Simulation summary

The Ga–vacancy pair moving on the C sublattice in diamond-cubic carbon (-2 charge state, unpaired electrons: 1) was studied in RPA+ on r2SCAN's orbitals (remark: r2SCAN's barrier changed by -0.39 eV from the smaller supercell to the larger, so it may not be converged in the cell's size; r2SCAN's gap at that k-point is only 0.31 eV in one structure, and the RPA is unsure at small gaps; r2SCAN's own value at that k-point differs by 0.51 eV from that with the cell's usual sampling, so the defect's levels disperse or its state differs; The program warned of lost_moment; this method missed its lab check), where its activation energy for 3D migration equals 8.41 eV.
Zn on Cu's site next to a vacancy of O in Cu2O (Pn-3m) was studied in HSE06 (remark: shallow levels aren't counted), where its most positive stable charge state equals 1 e and its lowest stable charge state q_min equals -1 e.
Within r2SCAN with HSE06 band edges, a Nb monovacancy in SrBi2Nb2O9 (strontium bismuth niobate) (Cmc2_1, #36) is found to have a (0/+1) level relative to the valence band maximum of 0.86 eV, a (0/+1) level's depth below the conduction band minimum of 2.77 eV, a (−1/0) level relative to the valence band maximum of 1.43 eV, a (−1/0) level's depth below the conduction band minimum of 2.21 eV, a (−2/−1) level relative to the valence band maximum of 1.68 eV and a (−2/−1) level's depth below the conduction band minimum of 1.96 eV.
A N-on-O substitution in TaMgLaSrO6 (Pc, #7) (Wyck. 2a, frac. coords. 0.5 0.03 0.71) was studied in r2SCAN with HSE06 band edges (remark: further charges may be stable), where its emission FWHM at 300 K for electron capture in charge state 0 equals 0.71 eV.
Within r2SCAN, the (10-11) surface of Tl4V2O7 (thallium pyrovanadate) (P-3m1, #164) (2 O termination above Tl) is found to have a Δz of surface O (positive away from the slab center) of -0.14 Å.
Within PBE0, a defect pair of an Y-on-Ca substitution and a Na-on-Ca substitution in cubic calcium fluoride is found to have a (0/+1) level relative to the valence band maximum of 1.24 eV.
A Pr-on-Ag substitution in spinel In5AgS8 was studied in HSE06 (remark: further charges may be stable; 4f levels left out), where its (+1/+2) level relative to the valence band maximum equals 0.90 eV, its (+1/+2) level's depth below the conduction band minimum equals 0.05 eV, its (0/+1) level relative to the valence band maximum equals 0.94 eV and its (0/+1) level's depth below the conduction band minimum equals 0.01 eV.
Within r2SCAN+rVV10, the (1 1 0) surface of InSb (indium antimonide) (InSb termination above InSb, from the bulk band edges) is found to have an ionisation energy of 4.71 eV. In the lab, it shows an ionisation energy of 4.77 eV (single crystal, (110) face, photoelectric threshold).
The (10-10) surface of Sc2ZrO (P63/mmc) (ending in Zr (out of Sc2Zr) over 2 Sc (out of Sc2Zr) and 2 O) was studied in r2SCAN, where its Δz of surface Zr (positive away from the slab center) equals -0.05 Å.
Within r2SCAN+rVV10, hole self-trapping in rock-salt strontium telluride (remark: no self-trapped carrier was found) is found to have a self-trapping energy EST of 0.00 eV.
Within r2SCAN, the (1 1 0) surface of BaH2TeO2F4 (Pmn2_1, #31) (a half layer of H2F2 termination above F) is found to have a lowest empty surface level below the bottom of the conduction band of 0.66 eV and a mean tensile surface stress (τ11 + τ22)/2 of 0.8 N/m.
Within r2SCAN, the (10-14) surface of Pb3(AsO4)2 (lead(II) arsenate) (R-3m, #166) (O termination above 2 O, As and Pb) is found to have a Δz of surface O (positive away from the slab center) of -0.62 Å.
The (0 0 1) surface of SnBa2S3F2 (Pnma, #62) (2 S termination above a half layer of Ba and S, from the bulk band edges) was studied in r2SCAN, where its E_vac − E_CBM equals 2.28 eV.
A Pb monovacancy in Ca2Pb (dicalcium plumbide) (Pnma, #62) was studied in r2SCAN with HSE06 band edges, where its number of unpaired electrons per defect of charge +1 equals 1 and its number of unpaired electrons per defect of charge 0 equals 2.
A neutral N monovacancy in In2Sr4N (I4_1/amd, #141) (N-rich limit) was studied in r2SCAN, where its formation enthalpy equals 2.43 eV.
A neutral O monovacancy in monoclinic lanthanum tantalate (Wyckoff position 4e at (0.16, -0.01, 0.14), O-rich limit) was studied in r2SCAN, where its formation enthalpy equals 6.46 eV.